DFT results

Q: What does PET-MAD-S 1.6 (machine-learned potential) give for SnCu10Ge (#12)?
A: The highest zone-centre vibration of the computed cell is 234.0 cm⁻¹.

Q: What does HSE06 give for Zn2Cd3Se3STe (#8)?
A: The highest zone-centre vibration of the computed cell is 294.7 cm⁻¹ and the energy of mixing from Cd3Zn2Se4Te and Cd3Zn2S4Te in the Imm2 structure is -0.285 meV/atom.